DFT results

DFT-r2SCAN predicts that AgFeOSe (space group P4/nmm, no. 129) has a nearest neighbours (Fe–O) of 2.02 Å, a nearest neighbours (Fe–Se) of 2.36 Å and a nearest neighbours (Ag–Se) of 2.72 Å.

DFT-r2SCAN predicts that Ta2Cr2CoNi (space group Amm2) has a nearest neighbours (Cr–Cr) of 2.32 Å, a nearest neighbours (Co–Co) of 2.33 Å, a nearest neighbours (Cr–Co) of 2.36 Å, a nearest neighbours (Cr–Ni) of 2.41 Å, a nearest neighbours (Ta–Co) of 2.76 Å and a nearest neighbours (Ta–Ni) of 2.78 Å.

DFT-r2SCAN gives La2RhAgIn (space group P21/m) a nearest neighbours (Rh–In) of 2.74 Å, a nearest neighbours (La–Rh) of 2.84 Å and a nearest neighbours (Ag–In) of 2.94 Å.

r2SCAN+rVV10 predicts that GaHTe (space group Cm, no. 8) has a nearest neighbours (H–H) of 0.75 Å, a nearest neighbours (Ga–Ga) of 2.42 Å and a nearest neighbours (Ga–Te) of 2.67 Å.

DFT-r2SCAN predicts that Mg$_2$Pt$_5$Si (space group Pbam, no. 55) has a nearest neighbours (Pt–Si) of 2.51 Å and a nearest neighbours (Mg–Pt) of 2.66 Å.

r2SCAN+rVV10 predicts that RePOCl8 (space group Pnma) has a nearest neighbours (P–O) of 1.49 Å, a nearest neighbours (P–Cl) of 1.96 Å, a nearest neighbours (Re–O) of 2.12 Å and a nearest neighbours (Re–Cl) of 2.22 Å.

DFT-r2SCAN predicts that Ce$_2$Ni$_5$Zn$_2$ (space group R$\bar{3}$m, no. 166) has a nearest neighbours (Ni–Ni) of 2.46 Å, a nearest neighbours (Zn–Zn) of 2.50 Å, a nearest neighbours (Ni–Zn) of 2.53 Å and a nearest neighbours (Ce–Ni) of 2.82 Å.

DFT-r2SCAN gives CaZn4Si3 (space group P4/mmm) a nearest neighbours (Si–Si) of 2.34 Å, a nearest neighbours (Zn–Si) of 2.49 Å and a nearest neighbours (Ca–Si) of 3.21 Å.